First-principles data

r2SCAN+rVV10 predicts that a top Ga atom (originally bonded to 5 F) carrying 3 tfac (the surface has 3 F fewer; tfac = trifluoroacetylacetonate) on GaF3(01-12), fivefold site (A = 2.01 nm² per surface cell) (remark: a state may be metastable) has a Bader charge of the Ga atom of 2.23 e, a total Bader charge of the ligands of -1.98 e, an outward displacement of the Ga atom of 1.58 Å, a length of the Ga atom's shortest bond to the surface of 1.90 Å and a number of the Ga atom's remaining bonds to the surface of 3.
r2SCAN+rVV10 predicts that a top Ga atom (originally bonded to 3 N and 3 F) carrying 2 Me2amd (the surface has 2 F fewer; Me2amd = N,N'-dimethylacetamidinate) on GaN (0001) slab carrying 0.75 F per top Ga (A = 1.40 nm² per surface cell) (remark: a state may be metastable; the polar slab has an unscreened field) has a Bader charge of the Ga atom of 1.96 e, a total Bader charge of the ligands of -0.91 e, an outward displacement of the Ga atom of 2.97 Å, a length of the Ga atom's shortest bond to the surface of 1.96 Å and a number of the Ga atom's remaining bonds to the surface of 3.
r2SCAN+rVV10 gives a top Ga atom (originally bonded to 3 O) carrying 1 OiPr (the surface has 1 H on its O atoms) on unmodified β-Ga2O3(010) surface (A = 1.37 nm² per surface cell) (remark: a state may be metastable; the surface is metastable, as it has a lower form) a Bader charge of the Ga atom of 1.93 e, a total Bader charge of the ligands of -0.58 e, an outward displacement of the Ga atom of 0.37 Å, a length of the Ga atom's shortest bond to the surface of 1.78 Å and a number of the Ga atom's remaining bonds to the surface of 3.